Computed values

Task: estimate the harmonic transition-state theory on RPBE//rev-vdW-DF2 result for the reaction Ni(acac)2* → Ni(CH3C(O)CHC(CH2)O)(acac)* + H* on Ni/Si-terminated NiSi(111) precovered with 1.3 acac per nm² (1.54 nm² cell, acac: acetylacetonate) (remark: may be too fast, as any rise to the separated fragments isn't counted).
Answer: decadic logarithm of the reactive sticking coefficient at 300 °C in the absence of blocking by the layer -26.3

Q: What does harmonic transition-state theory on RPBE//rev-vdW-DF2 give for the reaction CO₂* → CO* + O* on Si-terminated Mo₃Si(110) precovered with 17.0 O per nm² (slab cell with a surface area of 1.35 nm²) (remark: the layer has a lower arrangement that the search missed; the surface itself rearranges; counts from the reactant's rearranged layer; the top may be too high, as its layer is in a higher form than the reactant's; the search may have missed a lower arrangement of the layer; may include a further rebuilding of the surface)?
A: The decadic logarithm of the reactive sticking coefficient at 300 °C in the absence of blocking by the layer is -21.9.

Task: estimate the harmonic transition-state theory on rev-vdW-DF2 result for the elementary step HCOOH(ad) → HCOO(ad) + H(ad) on acac-modified Mo(110) (ligand density 2.3 nm⁻²) (1.75 nm² cell, acac: acetylacetonate) (remark: this method missed its lab check on clean surfaces' barriers; the layer has a lower arrangement that the search missed; any barrier to entering the layer is left out).
Answer: decadic logarithm of the reactive sticking coefficient at 300 °C in the absence of blocking by the layer 0.0

Q: What does harmonic transition-state theory on rev-vdW-DF2 give for the reaction N2H4* → 2 NH2* on Ir(111) precovered with 7.8 CO per nm² (1.03 nm² cell) (remark: this method missed its lab check on clean surfaces' barriers; the layer rearranges into a higher form than its reference, and a lower one may exist; any barrier to entering the layer is left out; the saddle is mainly another motion than the bond's breaking)?
A: The decadic logarithm of the reactive sticking coefficient at 300 °C in the absence of blocking by the layer is 0.0.

Q: What does harmonic transition-state theory on RPBE//rev-vdW-DF2 give for Cl transfer to the surface (Si₂Cl₆* → SiCl₂SiCl₃* + Cl*) on the Si-terminated (112) slab of tetragonal MoSi₂ with a preadsorbed F layer of 12.1 atoms nm⁻² (slab cell with a surface area of 1.24 nm²) (remark: the surface itself rearranges; the layer rearranges into a higher form than its reference, and a lower one may exist; may include a further rebuilding of the surface; may be too fast, as any rise to the separated fragments isn't counted)?
A: The decadic logarithm of the reactive sticking coefficient at 300 °C in the absence of blocking by the layer is -62.1.

Task: estimate the harmonic transition-state theory on rev-vdW-DF2 result for the reaction Ru(C2H5)Cp(CO)2* → Ru(C2H4)Cp(CO)2* + H* on Ru(0001) precovered with 3.1 C2H5 per nm² (1.59 nm² cell) (remark: this method missed its lab check on clean surfaces' barriers; the barrier may be too high, as the path starts above the reactants' lowest state; any barrier to entering the layer is left out; may be too fast, as any rise to the separated fragments isn't counted).
Answer: decadic logarithm of the reactive sticking coefficient at 300 °C in the absence of blocking by the layer 0.0

Q: What does harmonic transition-state theory on optB88-vdW//rev-vdW-DF2 give for the reaction Rh(CH2CHCHCH2)(Cp)* → Rh(cyclo[CCHCHCHCH])(CH2CHCHCH2)* + H* on Rh(111) precovered with 12.7 H per nm² (slab cell with a surface area of 1.57 nm²) (remark: the same calculation in rev-vdW-DF2 missed its lab check on clean surfaces' barriers; the barrier may be too high, as the path starts above the reactants' lowest state; may be too fast, as any rise to the separated fragments isn't counted)?
A: The decadic logarithm of the reactive sticking coefficient at 300 °C in the absence of blocking by the layer is 0.0.

Task: estimate the harmonic transition-state theory on rev-vdW-DF2 result for the reaction SiH3N(CH3)2* → N(CH3)2* + SiH3* on Si-terminated CoSi2(111) precovered with 4.0 (Cp) per nm² (slab cell with a surface area of 1.49 nm²) (remark: this method missed its lab check on clean surfaces' barriers; the layer has a lower arrangement that the search missed; the barrier may be too high, as the path starts above the reactants' lowest state; the barrier may be too low, as DFT didn't follow the whole path; may be too fast, as any rise to the separated fragments isn't counted).
Answer: decadic logarithm of the reactive sticking coefficient at 300 °C in the absence of blocking by the layer -21.2

Q: What does harmonic transition-state theory on optB88-vdW//rev-vdW-DF2 give for the dissociation of adsorbed SiH₃CH₃ into adsorbed CH₃ and SiH₃ on mixed Co/Si-terminated CoSi(100) precovered with 20.5 cobalt atoms per nm² (slab cell with a surface area of 1.17 nm²) (remark: the same calculation in rev-vdW-DF2 missed its lab check on clean surfaces' barriers; the path may rise further; only an estimate, as no saddle converged; further bonds break past the saddle)?
A: The log10 of the reactive sticking probability at 300 °C is 0.0.

Task: estimate the harmonic transition-state theory on optB88-vdW//rev-vdW-DF2 result for the reaction HCl* → Cl* + H* on Si-terminated NbSi2(10-12) precovered with 5.2 Cl per nm² (1.53 nm² cell) (remark: the same calculation in rev-vdW-DF2 missed its lab check on clean surfaces' barriers; any barrier to entering the layer is left out).
Answer: decadic logarithm of the reactive sticking coefficient at 300 °C in the absence of blocking by the layer -1.3

Q: What does harmonic transition-state theory on optB88-vdW//rev-vdW-DF2 give for the dissociation of adsorbed RuF₅ into adsorbed RuF₄ and F on the H-covered, Al-terminated RuAl(100) surface (14.9 H nm⁻²) (slab cell with a surface area of 1.07 nm²) (remark: the same calculation in rev-vdW-DF2 missed its lab check on clean surfaces' barriers; the layer rearranges into a higher form than its reference, and a lower one may exist; any barrier to entering the layer is left out; may be too fast, as any rise to the separated fragments isn't counted)?
A: The decadic logarithm of the reactive sticking coefficient at 300 °C in the absence of blocking by the layer is 0.0.

Task: estimate the harmonic transition-state theory on optB88-vdW//rev-vdW-DF2 result for the AlCl₃* → AlCl₂* + Cl* step on Al-terminated Al₃Ti(110) at a CH₃CH(CH₃)O precoverage of 3.6 nm⁻² (slab cell with a surface area of 1.4 nm²) (remark: the same calculation in rev-vdW-DF2 missed its lab check on clean surfaces' barriers; the layer rearranges into a higher form than its reference, and a lower one may exist; no saddle was found on the path; may be too fast, as any rise to the separated fragments isn't counted).
Answer: decadic logarithm of the reactive sticking coefficient at 300 °C in the absence of blocking by the layer 0.0

Q: What does harmonic transition-state theory on r2SCAN+rVV10//rev-vdW-DF2 give for the reaction H2* → 2 H* on Si-terminated tetragonal WSi2(112) precovered with 12.1 O per nm² (1.24 nm² cell) (remark: the same calculation in rev-vdW-DF2 missed its lab check on clean surfaces' barriers; the barrier may be too high, as the path starts above the reactants' lowest state; the surface itself rearranges; the layer rearranges into a higher form than its reference, and a lower one may exist; may include a further rebuilding of the surface)?
A: The decadic logarithm of the reactive sticking coefficient at 300 °C in the absence of blocking by the layer is -7.5.